Simulation summary

TaPt6Al in P4/mmm, #123 by r²SCAN => worst-axis ρ0λ 57.0 ×10⁻¹⁶ Ω m²
Pd8GeP2 in C2/m, #12 by r²SCAN => worst-axis ρ0λ 20.6 ×10⁻¹⁶ Ω m²
Hf4GaP in I422 by r²SCAN => worst-axis ρ0λ 29.5 ×10⁻¹⁶ Ω m²
Y6Ge2BiTe3 in C2/m, #12 by r2SCAN+rVV10 => worst-axis ρ0λ 49.9 ×10⁻¹⁶ Ω m²
Ti6CTe in R-3m, #166 by r²SCAN => worst-axis ρ0λ 24.0 ×10⁻¹⁶ Ω m²
Li2YMnSe4 in P2/m, #10 by r²SCAN => worst-axis ρ0λ 79.5 ×10⁻¹⁶ Ω m², transport spin polarization Pt 100 %
La2Pd9In in Cmmm by r²SCAN => worst-axis ρ0λ 25.3 ×10⁻¹⁶ Ω m²
Ba2Rh2Sn2N in C2/m, #12 by r²SCAN => worst-axis ρ0λ 40.9 ×10⁻¹⁶ Ω m²
Hf4Ru5In in P4/mmm, #123 by r²SCAN => worst-axis ρ0λ 34.1 ×10⁻¹⁶ Ω m²
Zr4CSb2N in P-3m1, #164 by r²SCAN => worst-axis ρ0λ 27.7 ×10⁻¹⁶ Ω m²
Ti6In2Ge in P-62m, #189 by r²SCAN => worst-axis ρ0λ 41.5 ×10⁻¹⁶ Ω m²
SrIrIn in C2/m, #12 by r²SCAN => worst-axis ρ0λ 37.8 ×10⁻¹⁶ Ω m²
Ca2FeIr4Si3 in P-4m2, #115 by r²SCAN => worst-axis ρ0λ 48.8 ×10⁻¹⁶ Ω m²
Sc5Al4 in P63/mcm, #193 by r²SCAN => worst-axis ρ0λ 40.9 ×10⁻¹⁶ Ω m², transport spin polarization Pt 5 %
Zr3CuZn8 in R3m, #160 by r²SCAN => worst-axis ρ0λ 49.5 ×10⁻¹⁶ Ω m², transport spin polarization Pt -26 %
ScMo5 in C2/m, #12 by r²SCAN => worst-axis ρ0λ 14.4 ×10⁻¹⁶ Ω m²
Ag2AuGa in Pnma, #62 by r²SCAN => worst-axis ρ0λ 18.2 ×10⁻¹⁶ Ω m²
Sr2CeI6 in C2/m, #12 by r2SCAN+rVV10 => worst-axis ρ0λ 985 ×10⁻¹⁶ Ω m², transport spin polarization Pt 100 %
Pt4AgZn5 in P4/mmm by r²SCAN => worst-axis ρ0λ 12.9 ×10⁻¹⁶ Ω m²
Ti2Mn2RhIrAl2 in P-4m2 by r²SCAN => worst-axis ρ0λ 125 ×10⁻¹⁶ Ω m²
LaPtIn3 in I4mm, #107 by r²SCAN => worst-axis ρ0λ 18.7 ×10⁻¹⁶ Ω m²
FeNi3Zn in C2/m, #12 by r²SCAN => worst-axis ρ0λ 12.4 ×10⁻¹⁶ Ω m², transport spin polarization Pt 75 %
Hf3Zr2Ge4 in P21/c, #14 by r²SCAN => worst-axis ρ0λ 30.5 ×10⁻¹⁶ Ω m²
Y2ZnGe in P21/m by r²SCAN => worst-axis ρ0λ 32.0 ×10⁻¹⁶ Ω m², transport spin polarization Pt 32 %